DFT results

crystal	symmetry	system	functional	remark	work function Φ [eV]	expt.
Mn3Ge	Pm-3m	(111) surface, 4.1 Å film	DFT (PBEsol)	-	4.83	-
NiCoGeSi	-	(001) thin film, about 9 Å thick (on the ordered crystal's own axes)	DFT-LDA	-	4.74	-
Mo2W	#12	(010) face, 8.9 Å film	DFT (PBEsol)	-	4.82	-
Nb5Ti2	#12	(110) face, 4.5 Å film	DFT (PBE)	-	4.13	-
Bi2Au	#225	(111) face, 16.4 Å film	DFT (PBEsol)	-	4.15	-
GaZnPtSr	#160	(11-20) face, 6.5 Å film	r²SCAN+SOC	-	2.86	-
Al2CoIr	-	(110) thin film, about 8 Å thick	DFT (PBEsol)	-	5.02	-
hexagonal tungsten mononitride	#187	(11-20) face, 7.1 Å film	DFT (PBEsol)	-	4.60	WN (phase not stated): work function = 5 eV
WTaSe4	#12	two-dimensional structure, 2 layers	rVV10	-	5.46	-
Ti2CN	#59	(001) face, 6.0 Å film	r2SCAN meta-GGA	-	3.97	-
AlCdCuMn	#99	(110) face, 6.0 Å film	DFT (PBEsol)	-	4.43	-
C54 titanium disilicide	-	(001) face, 10.7 Å film	RPBE	-	3.56	TiSi2 (Fddd): work function = 3.95 eV
NiFe4	-	(100) thin film, about 12 Å thick ({211} on the underlying cubic axes), with Ru for the outermost Fe	DFT (PBEsol)	-	4.81	-
WMo3	R-3m	(0001) surface, 4.6 Å film	DFT (PBE)	-	3.90	-
strontium (Sr)	-	(311) thin film, about 8 Å thick	DFT-LDA	doubtful	2.59	-
NiLa2S4	#139	(100) face, 7.0 Å film	PW91	-	4.85	-